We ran r2SCAN meta-GGA on lead substituting for indium in Ni$_3$InSn$_2$ (P6/mmm) (on 1 of 6 sublattice sites) and found that its density of electronic states g(E) within roughly 0.4 eV on either side of the Fermi level is 0.430 states/eV per atom.
We ran HISS on a sheet of ZrSnS2Se2 (Pmn21) (3 layers) and found that its calculated lowest direct band-gap energy E$_{dir}$ is 1.707 eV.
We ran SevenNet-0 (machine-learned potential) on SbVO$_4$ (P2$_1$/c) (remark: not the ground state) and found that its arithmetic mean of the Voigt and Reuss shear moduli is 74.98 GPa, its E$_{VRH}$ is 197.2 GPa, its Poisson's ratio (Hill) is 0.315, its longitudinal wave speed c$_L$ in a polycrystal is 6.991 km/s, its speed of sound (shear waves, polycrystal) is 3.631 km/s and its elastic Debye temperature θ$_D$ is 535.7 K.
When phosphorus substituting for sulfur (next to 2 Mo and 1 Zr) in ordered ZrW$_{0.5}$Mo$_{0.5}$S$_4$ (Pmm2) (on 1 of 16 sublattice sites) is calculated with r²SCAN+D3(BJ), the cell length a is 3.391 Å, the b lattice parameter is 12.14 Å, the length of lattice vector c is 5.949 Å, the ⟨d⟩ from the doped site to its 3 NNs is 2.335 Å and the relative variation of the volume per atom is 1.916 %.
We ran DFT (PBEsol) on scandium substituting for ruthenium in CsCl-type ruthenium monosilicide (on 1 of 16 sublattice sites) and found that its ΔE$_{sub}$ is 2.0 eV.
When D023 MgAg$_3$(100) surface (slab thickness = 8.1 Å) is calculated with r2SCAN meta-GGA, the surface energy σ is 1.0 J/m².
When Cs$_6$AlSb$_3$ (P2$_1$/m) is calculated with DFT (PBEsol), the formation energy is -0.5 eV/atom.
When GaB$_3$N$_4$ (P$\bar{4}$3m) is calculated with DFT (PBEsol), the formation energy is -0.9 eV/atom.
We ran HSE06 hybrid DFT on Ta$_5$Mo(100) surface (C2/m) (slab thickness = 19.6 Å) and found that its calculated band gap is 0.0 eV.
We ran SCAN+rVV10 on MgMn$_2$F$_6$ (R$\bar{3}$) and found that its net spin moment is 1.1 Bohr magnetons per atom.
When BeZnS$_2$ (Pmn2$_1$) is calculated with DFT (PBEsol), the bulk elastic modulus is 87 GPa.
When Ta2TiC2Si (I4mm) is calculated with HSE12s, the density of electronic states g(E) within roughly 0.4 eV on either side of the Fermi level is 0.217 states/eV per atom.
When tellurium substituting for antimony (site 2 of 2) in ordered Ga$_{0.5}$Al$_{0.5}$As$_{0.75}$Sb$_{0.25}$ (Cm) (on 1 of 6 sublattice sites) is calculated with optB86b-vdW (remark: doubtful: it includes the strain energy of another functional's geometry), the ΔE$_{sub}$ is 0.2 eV.
When SrPb$_2$Te$_3$ (C2/m) is calculated with DFT-LDA, the calculated band gap is 1.1 eV.
When a free-standing 2D crystal of MgPbBr$_4$ (P2/m) (layer count 2) is calculated with rVV10, the average electron effective mass is 0.37 m_0.
We ran PBEsol+D3(BJ) on the (11$\bar{2}$0) surface plane of KN$_3$ (potassium azide) (R$\bar{3}$m) (slab thickness = 10.3 Å) (remark: doubtful: it includes the strain energy of another functional's geometry) and found that its surface energy σ is 0.2 J/m².
We ran MS-B86bl on a neutral hydrogen interstitial in α-SrGeP$_2$O$_8$ (48-atom host supercell, chemical potentials taken from the elemental phases) (remark: doubtful: it includes the strain energy of another functional's geometry) and found that its defect formation energy is 2.4 eV.
When AgCu$_3$ (R$\bar{3}$m) is calculated with r²SCAN+D3(BJ)-ATM (remark: doubtful: it includes the strain energy of another functional's geometry), the formation energy is 0.1 eV/atom.
We ran HSE06 hybrid DFT on LiO$_2$ (lithium superoxide) (Pbca) and found that its calculated band gap is 2.1 eV.
When GaSn$_2$Sb(110) surface (I$\bar{4}$2d) (slab thickness = 6.7 Å) is calculated with HSEsol, the calculated band gap is 0.0 eV.
When cobalt substituting for iron in LaFeSn$_3$ (I4mm) (on 1 of 5 sublattice sites) is calculated with HSE06 hybrid DFT, the density of electronic states g(E) within roughly 0.4 eV on either side of the Fermi level is 0.358 states/eV per atom.
We ran r2SCAN meta-GGA on a (101)-oriented film of Nb$_5$Al$_3$ (~11 Å thick) and found that its workfunction is 4.3 eV.
We ran DFT (PBEsol) on a neutral barium-on-strontium antisite in ordered Ba$_{0.5}$Sr$_{0.5}$Zn (R3m) (28-atom host supercell, chemical potentials taken from the elemental phases) and found that its defect formation energy is 0.0 eV.
When CdI2-type cobalt bromide is calculated with DFT-LDA, the net spin moment is 1.0 Bohr magnetons per atom.